Calculated properties

r²SCAN gives the (111) surface of B2 ScPt (Pm-3m) (ending in half a plane of Sc over Pt) a specific surface energy of 1.49 J m-2.
r²SCAN predicts that a self-trapped electron polaron in ZnSnP14 (Pnma) (remark: no self-trapped carrier was found) has a stabilisation energy of the self-trapped state of 0.00 eV.
r²SCAN predicts that the (100) surface of α-BiTaO4 (top layer 2 O, then TaO2) has a specific surface energy of 0.85 J m-2.
r2SCAN+rVV10 gives the (011) surface of C14H12CdN8S2 (P-1) (top layer S (out of CS), then C (out of CH), N (out of HN), Cd, HN, CH, H, CS and H, from the bulk band edges) an ionisation energy of 6.61 eV.
r2SCAN with HSE06 band edges predicts that F on S's site in CuBS2 (I-42d) has a zero-phonon line for hole capture in charge state 0 of 1.74 eV, a structural relaxation energy after a defect of charge 0 captures a hole of 0.33 eV, an average phonon energy for hole capture in charge state 0 of 52 meV, a lower-bound estimate of the Huang–Rhys parameter S for hole trapping in charge state 0 of 6.5, a classical barrier for nonradiative hole capture in charge state 0 of 1.47 eV and a photoluminescence peak energy for radiative recombination of a valence-band hole with the defect in charge state 0 of 1.41 eV.
r²SCAN gives hole self-trapping in Nb9O21(PO4) (I-4) (remark: By its imaginary polar vibration the perfect crystal would distort at 0 K, and these numbers are for the undistorted form) a stabilisation energy of the self-trapped state of 0.69 eV, a level position above the VBM of 2.01 eV and a structural distortion energy ΔE_dist of 1.32 eV.
r²SCAN gives the (010) surface of Ba5Mg2 (Ibam) (top layer Ba, then Ba and Mg and, on the other side, top layer Ba, then Mg) a mean specific surface energy of 0.39 J m-2 and a directionally averaged mean tensile surface stress f of 0.3 N/m.
DD-RSH-CAM predicts that an oxygen-site vacancy in orthorhombic LaLuO3 (on the 4c site with fractional coordinates (0.45, 0.25, 0.62)) (remark: further charges may be stable) has an ε(+2/+1) − E_v of 3.81 eV, an E_c − ε(+2/+1) of 3.78 eV, an ε(+1/0) − E_v of 4.92 eV, a donor ionization energy (+1/0) of 2.67 eV, an ε(0/-2) − E_v of 6.48 eV and an E_c − ε(0/-2) of 1.11 eV.
r²SCAN gives the (001) surface of Sr2PdZn3Ga4 (P-4m2) (top layer Sr, then Ga) an electron work function of 2.37 eV.
r²SCAN gives the (1-11) surface of ordered TiGe0.125Si0.875 (P-1) (top layer 4 Si, then 4 Ti) an out-of-plane displacement of outer silicon atoms (positive away from the slab centre) of 0.10 Å.
r²SCAN gives the (100) surface of Ni3B (Pnma) (top layer Ni, then B) an out-of-plane displacement of outer nickel atoms (positive away from the slab centre) of -0.23 Å.
r²SCAN predicts that the (011) surface of Ir3B2 (Imma) (top layer B (out of IrB), then Ir) has an electron work function of 5.18 eV.
r2SCAN with HSE06 band edges gives magnesium substituting for gallium in CaGa2O4 (P21/c) (site multiplicity 4, Wyckoff letter e, coordinates 0.24 0.06 0.37) an unpaired electron count at charge +2 of 1, an unpaired electron count at charge +1 of 0.00, an unpaired electron count at charge 0 of 1 and an unpaired electron count at charge -1 of 0.00.
r²SCAN predicts that an isolated Ni impurity in CaPdIn (Pnma) (remark: it replaces Pd) has a solution enthalpy at the solid solubility limit of 0.15 eV and a volume change of the host lattice of -4.9 Å³ per solute atom.
HSE predicts that carbon substituting for oxygen in β-Ga2O3 has a metastable ε(+4/+3) − E_v of 2.46 eV, a metastable E_c − ε(+4/+3) of 1.73 eV, a metastable ε(+3/+2) − E_v of 2.19 eV, a metastable E_c − ε(+3/+2) of 1.99 eV, a metastable ε(+2/+1) − E_v of 2.64 eV and a metastable E_c − ε(+2/+1) of 1.54 eV.
r2SCAN+rVV10 with HSE06 band edges predicts that Ba vacancy in Ba2InSbSe5 (Cmc21) (site 4a at 0 0.11 0, in the growth that favours it most) (remark: By its imaginary polar vibration the perfect crystal would distort at 0 K, and these numbers are for the undistorted form) has a formation energy E_f of the defect with charge +2 for a Fermi level at the top of the valence band of 0.84 eV and a formation energy E_f of the defect with charge -2 for a Fermi level at the top of the valence band of 1.88 eV.
r2SCAN+rVV10 gives Bi3SbTe6 (P21/m) an exfoliation energy (E_exf) of 38.5 meV/Å², a per-atom exfoliation energy of 111 meV per atom and an exfoliation energy of the unrelaxed monolayer of 47.4 meV/Å².
r2SCAN+rVV10 with HSE06 band edges gives the lithium interstitial in rhombohedral BiI3 (R-3) (remark: further charges may be stable) an ε(+1/0) − E_v of 2.46 eV and a donor ionization energy (+1/0) of 0.62 eV.
r²SCAN predicts that the (001) surface of YTa2N4 (Cmcm) (top layer N, then Ta) has an electron work function of 3.75 eV.
r2SCAN with HSE06 band edges gives Ag on Nb's site in AgNb3O8 (Ibam) (site 8j at 0.24 0.23 0) an emission linewidth at 300 K for hole capture by the -3 charge state of 0.47 eV.
r²SCAN predicts that the (010) surface of BaSrGa3 (Cmcm) (top layer Ba, then Ga) has a specific surface energy of 0.24 J m-2.
r²SCAN predicts that B migration by the interstitial mechanism in GaAs (zinc-blende, charge +1) has a migration energy for three-dimensional diffusion of 0.74 eV.
r²SCAN gives the (01-12) surface of Ba4Ir3TaO12 (R-3m) (top layer Ba, then O, from the bulk band edges) an electron affinity (EA) of 2.53 eV.
r²SCAN gives the (101) surface of LaRh3Si2 (Imma) (top layer half a layer of Rh, then 2 Si) a directionally averaged tensile surface stress of 2.0 N/m.
r2SCAN+rVV10 gives Gd2PbAt2 (P-3m1) a computed band gap of 0.25 eV.
r²SCAN predicts that the (100) surface of LaAu2GaSn (P4/nmm) (ending in LaAu2GaSn over LaAu2GaSn) has a directionally averaged tensile surface stress of 2.4 N/m.
r2SCAN+rVV10 with HSE06 band edges gives S on P's site in SrCa2P2 (P-3m1) an ε(+1/0) − E_v of 2.26 eV and a donor ionization energy (+1/0) of 0.06 eV.
r2SCAN+U predicts that the (110) surface of MgFeAlO4 (P4122) (top layer half a layer of Mg, then FeAlO3) has a filled surface-state level above E_v of 0.68 eV and a directionally averaged tensile surface stress of 1.4 N/m.
r²SCAN gives the (0001) surface of YIr3B2 (P6/mmm) (ending in half a plane of YB2 over 3 Ir) a specific surface energy of 2.31 J m-2.
r2SCAN+rVV10 with HSE06 band edges predicts that a selenium-site vacancy in zinc blende CdSe (F-43m) has an ε(+2/0) − E_v of 1.02 eV and an E_c − ε(+2/0) of 0.50 eV.
HSE gives vacancy-assisted diffusion of substitutional chlorine on tellurium sites in CdTe (q=+1) (remark: The lowest form's or the saddle's largest moves, in the smaller cell and then in HSE06, add up to over 0.8 Å, so HSE06's value is less sure) a migration barrier in all three dimensions of 1.68 eV.
r2SCAN+rVV10 with HSE06 band edges predicts that a hydrogen-site vacancy in C6H7NO2S (Pc) (Wyckoff 2a, (x, y, z) = (0.93, 0.14, 0.53), μ_i fixed by the compound's decomposition products) has a formation energy with the Fermi level at midgap of 2.25 eV.